DFT results

F_O-doped MgZnO$_{2}$ (Pmc2_1, 1.56% of O sites, 6.6×10^20 cm^-3), ordered alloy, periodic array of neutral dopants, site beside 2 Mg and 2 Zn, at the undoped r2SCAN lattice, site symmetry m / DFT-r2SCAN (remark: not checked against measurements; another form is close in energy, and other methods may prefer it) / a-axis strain for a fully relaxed cell 0.165 % / fractional change in lattice parameter b upon cell relaxation 0.182 % / lattice strain parallel to c on releasing the cell constraint 0.199 % / doping-induced linear strain coefficient β (ε = βN) 2.75 Å^3 / calculated bandgap variation arising from impurity-induced lattice strain alone -0.018 eV